Simulation summary

Calculations on a surface Ta atom (bonded to H and 10 Ta, and to C and Cl of the adsorbate; 0.1 Å above the adsorbate-free surface's top heavy atom) beside reacted AlMe2Cl (split into C2H5Al (on Ta), H (on Ta) and Cl (on Ta)) on clean Ta(110) (adsorbed at a surface density of 0.81 × 10¹⁴ per cm²) with PBEsol ΔSCF on r2SCAN+rVV10 geometries (remark: its lab check passed, but had no case like this; other products may be lower) yield a Ta 4f7/2 BE (vs. E_F, one-point calibration to experiment) of 22.37 eV and a Ta 4f7/2 binding energy shift relative to the substrate peak of 0.80 eV.